DFT results

* Cs5Sr2As3 in I4/mmm, -0.75% biaxial strain in the (100) plane: DFT-PBE strain energy 0.460 meV per atom, average in-plane stress (σxx + σyy)/2 (tensile > 0) -0.203 GPa